Simulation summary

* Mn2CoSi in #216, lattice parameters set to Mn2RuSi values: r2SCAN meta-GGA (remark: doubtful: a control may not isolate what it is meant to, or may not be quite as described) magnetic moment 2.07 μB/atom
* Co5Pd in #164: HSE06 hybrid DFT (remark: doubtful: the run may have ended in a false, metastable or unconverged electronic or spin state) magnetic moment 1.68 μB/atom